DFT results

r²SCAN+rVV10 predicts that orthorhombic ordered CdI1.5Br0.5 in Pmm2, no. 25 has an average Bader charge of Cd of 0.87 e, an average Bader charge of I of -0.40 e and an average Bader charge of Br of -0.53 e.
r²SCAN gives hexagonal ordered Mg2PtGa0.5Al0.5 in P-6m2, no. 187 an average Bader charge of Mg of 1.54 e, an average Bader charge of Pt of -3.83 e, an average Bader charge of Ga of 0.00 e and an average Bader charge of Al of 1.49 e.
r²SCAN+rVV10 gives monoclinic ordered Sc2BiSb0.5As0.5 in P2/m, no. 10 an average Bader charge of Sc of 1.58 e, an average Bader charge of Bi of -1.46 e, an average Bader charge of Sb of -1.62 e and an average Bader charge of As of -1.78 e.
r²SCAN gives Ti6Ir5Pd in C2/m an average Bader charge of Ti of 1.48 e, an average Bader charge of Ir of -1.58 e and an average Bader charge of Pd of -1.03 e.
r²SCAN+U predicts that triclinic Cr1 La2 Li1 O6 in P-1, no. 2 has an average Bader charge of Li of 0.90 e, an average Bader charge of La of 2.16 e, an average Bader charge of Cr of 2.07 e and an average Bader charge of O of -1.21 e.
r²SCAN gives La2Ni3RhAs4 in P-4m2 an average Bader charge of La of 1.57 e, an average Bader charge of Ni of -0.10 e, an average Bader charge of Rh of -0.49 e and an average Bader charge of As of -0.59 e.
r²SCAN predicts that cubic Cr4 Cu1 Fe1 Se8 in F-43m, no. 216 has an average Bader charge of Cu of 0.48 e, an average Bader charge of Fe of 1.07 e, an average Bader charge of Cr of 1.26 e and an average Bader charge of Se of -0.82 e.
r²SCAN+rVV10 predicts that monoclinic Br3 Cs1 Hg1 Pb1 in C2/m, no. 12 has an average Bader charge of Cs of 0.84 e, an average Bader charge of Pb of 1.18 e, an average Bader charge of Hg of -0.03 e and an average Bader charge of Br of -0.66 e.
r²SCAN+rVV10 gives Sb2CNH3F14 in P21/m an average Bader charge of Sb of 3.40 e, an average Bader charge of C of 2.37 e, an average Bader charge of N of -1.09 e, an average Bader charge of H of 0.54 e and an average Bader charge of F of -0.69 e.
r²SCAN+rVV10 gives trigonal Cu3 P2 S8 in P-3m1, no. 164 an average Bader charge of Cu of 0.76 e, an average Bader charge of P of 1.69 e and an average Bader charge of S of -0.71 e.
r²SCAN gives Zn3Ga7 in C2/m an average Bader charge of Zn of 0.10 e and an average Bader charge of Ga of -0.04 e.
r²SCAN gives tetragonal Au1 Mg2 Sn1 Sr1 in I4mm, no. 107 an average Bader charge of Sr of 1.40 e, an average Bader charge of Mg of 1.45 e, an average Bader charge of Au of -2.28 e and an average Bader charge of Sn of -2.03 e.
r²SCAN predicts that orthorhombic Ag1 Ni1 Sn4 Sr2 in Amm2, no. 38 has an average Bader charge of Sr of 1.40 e, an average Bader charge of Ni of -0.57 e, an average Bader charge of Ag of -0.66 e and an average Bader charge of Sn of -0.39 e.
r²SCAN predicts that monoclinic Cu1 K1 S3 Ti1 in P2_1/m, no. 11 has an average Bader charge of K of 0.83 e, an average Bader charge of Cu of 0.46 e, an average Bader charge of Ti of 1.86 e and an average Bader charge of S of -1.05 e.
r²SCAN+rVV10 gives Na3Ba3As2P in P-62m an average Bader charge of Na of 0.77 e, an average Bader charge of Ba of 1.24 e, an average Bader charge of As of -1.97 e and an average Bader charge of P of -2.08 e.
r²SCAN+rVV10 predicts that Li3IBr2 in Imm2 has an average Bader charge of Li of 0.90 e, an average Bader charge of I of -0.87 e and an average Bader charge of Br of -0.91 e.